Simulation summary

Q: What does harmonic transition-state theory on rev-vdW-DF2 give for the step from IrF* + H* to Ir* + HF* on the IrSi(011) slab terminated by silicon (axes chosen so that c > a > b) (remark: this method missed its lab check on barriers; the saddle is only one stage's, and another may be higher; DFT didn't follow the whole path)?
A: The log10(kf/s⁻¹) at 200 °C, per site at unit coverages is 5.5, the log10(kf/s⁻¹) at 300 °C, per site at unit coverages is 6.7, the log10(kf/s⁻¹) at 400 °C, per site at unit coverages is 7.6 and the lg(k_rev/s⁻¹) at 300 °C, site-normalised, unit coverages is 11.7.

Task: estimate the harmonic transition-state theory on RPBE//rev-vdW-DF2 result for the reaction Ni(tmeda)Cl* → NiCl* + tmeda* on Ni-terminated δ-Ni2Si(100) (axes b < a < c) (tmeda: tetramethylethylenediamine) (remark: the barrier may be far too high, as the path may not begin at the reactant's lowest pose).
Answer: lg(k_fwd/s⁻¹) at 200 °C 9.2, lg(k_fwd/s⁻¹) at 300 °C 9.9, lg(k_fwd/s⁻¹) at 400 °C 10.3 and lg(k_rev/s⁻¹) at 300 °C, site-normalised, unit coverages 5.8

Q: What does harmonic transition-state theory on rev-vdW-DF2 give for the reaction MoH2Cp2* + H* → MoHCp2* + H2* on Mo(110) precovered with 11.4 H per nm² (1.75 nm² cell) (remark: this method missed its lab check on clean surfaces' barriers; an adsorbed state may be short-lived; the barrier may be far too high, as the path may not begin at the reactant's lowest pose; may be too fast, as any rise to the separated fragments isn't counted)?
A: The log10(kf/s⁻¹) at 200 °C, per site at unit coverages is -19.5, the log10(kf/s⁻¹) at 300 °C, per site at unit coverages is -13.6 and the log10(kf/s⁻¹) at 400 °C, per site at unit coverages is -9.5.

Q: What does harmonic transition-state theory on optB88-vdW//rev-vdW-DF2 give for the reaction Ti(CH3CH(CH3)O)4(NH2)* → Ti(CH3CH(CH3)O)3(NH2)* + CH3CH(CH3)O* on N/Ti-terminated TiN(100) (remark: the same calculation in rev-vdW-DF2 missed its lab check on barriers)?
A: The lg(k_fwd/s⁻¹) at 200 °C is -0.2, the lg(k_fwd/s⁻¹) at 300 °C is 2.2, the lg(k_fwd/s⁻¹) at 400 °C is 3.9 and the lg(k_rev/s⁻¹) at 300 °C, site-normalised, unit coverages is 1.9.

Q: What does harmonic transition-state theory on RPBE//rev-vdW-DF2 give for the splitting of Ti(CH3)2* into Ti(CH3)* and CH3* on the Al3Ti(110) surface with aluminum as the outermost layer?
A: The lg(k_fwd/s⁻¹) at 200 °C is 3.2, the lg(k_fwd/s⁻¹) at 300 °C is 5.0, the lg(k_fwd/s⁻¹) at 400 °C is 6.2 and the lg(k_rev/s⁻¹) at 300 °C, site-normalised, unit coverages is 8.3.

Task: estimate the harmonic transition-state theory on r²SCAN+rVV10//rev-vdW-DF2 result for the reaction ring-C6* → chain-C6* on Al/Ni-terminated NiAl(110) (chain-C6: a chain of bare carbon atoms, ring-C6: a ring of bare carbon atoms) (remark: the same calculation in rev-vdW-DF2 missed its lab check on barriers).
Answer: lg(k_fwd/s⁻¹) at 200 °C 7.8, lg(k_fwd/s⁻¹) at 300 °C 8.8, lg(k_fwd/s⁻¹) at 400 °C 9.6 and lg(k_rev/s⁻¹) at 300 °C -5.9

Task: estimate the harmonic transition-state theory on optB88-vdW//rev-vdW-DF2 result for AlH* + * → Al* + H* on Rh(111), with * a surface site (remark: the same calculation in rev-vdW-DF2 missed its lab check on barriers; an earlier saddle may be higher).
Answer: lg(k_fwd/s⁻¹) at 200 °C 11.5, lg(k_fwd/s⁻¹) at 300 °C 11.8, lg(k_fwd/s⁻¹) at 400 °C 12.0 and lg(k_rev/s⁻¹) at 300 °C, site-normalised, unit coverages 11.3

Q: What does harmonic transition-state theory on rev-vdW-DF2 give for the reaction Mo(N(CH3)2)2* → Mo(N(CH3)2)* + N(CH3)2* on Si-terminated tetragonal MoSi2(112) (remark: this method missed its lab check on barriers; no saddle was found on the path)?
A: The lg(k_fwd/s⁻¹) at 200 °C is 3.8, the lg(k_fwd/s⁻¹) at 300 °C is 5.6, the lg(k_fwd/s⁻¹) at 400 °C is 6.8 and the lg(k_rev/s⁻¹) at 300 °C, site-normalised, unit coverages is 6.6.

Q: What does harmonic transition-state theory on RPBE//rev-vdW-DF2 give for the surface reaction Si3H8* + F* → SiH3SiH2SiH2* + HF* on the Si-terminated (111) surface of C54 TiSi2?
A: The log10(kf/s⁻¹) at 200 °C, per site at unit coverages is -3.1, the log10(kf/s⁻¹) at 300 °C, per site at unit coverages is -0.3, the log10(kf/s⁻¹) at 400 °C, per site at unit coverages is 1.6 and the lg(k_rev/s⁻¹) at 300 °C, site-normalised, unit coverages is 5.6.

Q: What does harmonic transition-state theory on RPBE//rev-vdW-DF2 give for the reaction RuF4* → RuF3* + F* on Al-terminated RuAl(100) precovered with 11.2 F per nm² (1.07 nm² cell) (remark: the surface itself rearranges; the layer rearranges into a higher form than its reference, and a lower one may exist)?
A: The lg(k_fwd/s⁻¹) at 200 °C is 5.3, the lg(k_fwd/s⁻¹) at 300 °C is 6.8, the lg(k_fwd/s⁻¹) at 400 °C is 7.8 and the lg(k_rev/s⁻¹) at 300 °C, site-normalised, unit coverages is 6.4.

Task: estimate the harmonic transition-state theory on optB88-vdW//rev-vdW-DF2 result for CH2C(CH2)CO* dissociation into CH2CCH2* and CO* on Ru(10-11) (remark: the same calculation in rev-vdW-DF2 missed its lab check on barriers).
Answer: lg(k_fwd/s⁻¹) at 200 °C 8.7, lg(k_fwd/s⁻¹) at 300 °C 9.7, lg(k_fwd/s⁻¹) at 400 °C 10.3 and lg(k_rev/s⁻¹) at 300 °C, site-normalised, unit coverages 2.7

Task: estimate the harmonic transition-state theory on rev-vdW-DF2 result for SiBr3N(CH3)2* → N(CH3)2* + SiBr3* on TiSi(210) (Si-term., b < c < a) (remark: this method missed its lab check on barriers).
Answer: lg(k_fwd/s⁻¹) at 200 °C 1.4, lg(k_fwd/s⁻¹) at 300 °C 3.3, lg(k_fwd/s⁻¹) at 400 °C 4.7, lg(k_rev/s⁻¹) at 300 °C, site-normalised, unit coverages -7.2 and log10 of the reactive sticking probability at 300 °C -5.9

Q: What does harmonic transition-state theory on r²SCAN+rVV10//rev-vdW-DF2 give for the elementary step Pt(CH3)(CO)2* → Pt(CH3)(CO)* + CO* on Si-terminated PtSi(011) (b < a < c setting) (remark: the same calculation in rev-vdW-DF2 missed its lab check on barriers)?
A: The lg(k_fwd/s⁻¹) at 200 °C is 10.7, the lg(k_fwd/s⁻¹) at 300 °C is 11.2 and the lg(k_fwd/s⁻¹) at 400 °C is 11.5.

Task: estimate the harmonic transition-state theory on rev-vdW-DF2 result for the reaction NH* → H* + N* on Mo/N-terminated β-Mo2N(001) (remark: this method missed its lab check on barriers).
Answer: lg(k_fwd/s⁻¹) at 200 °C 2.9, lg(k_fwd/s⁻¹) at 300 °C 4.7, lg(k_fwd/s⁻¹) at 400 °C 6.0 and lg(k_rev/s⁻¹) at 300 °C, site-normalised, unit coverages 2.5

Q: What does harmonic transition-state theory on RPBE//rev-vdW-DF2 give for the elementary step cyclo[CH2CH2CH2CH2CH2]* → cyclo[CH2CH2CH2CH2CH]* + H* on the Al/Co-terminated CoAl(110) surface (remark: the reactant is unbound in this method, so this means little)?
A: The lg(k_fwd/s⁻¹) at 200 °C is 5.1, the lg(k_fwd/s⁻¹) at 300 °C is 6.4 and the lg(k_fwd/s⁻¹) at 400 °C is 7.4.

Q: What does harmonic transition-state theory on RPBE//rev-vdW-DF2 give for the reaction AlH(CH3)2Cl* + ScCl2* → Al(CH3)2Cl* + ScHCl2* on the Al/Sc-terminated Al3Sc(111) surface (remark: the barrier may be too low, as DFT didn't follow the whole path; a lower minimum lies just before the saddle)?
A: The log10(kf/s⁻¹) at 200 °C, per site at unit coverages is 12.4, the log10(kf/s⁻¹) at 300 °C, per site at unit coverages is 12.3 and the log10(kf/s⁻¹) at 400 °C, per site at unit coverages is 12.3.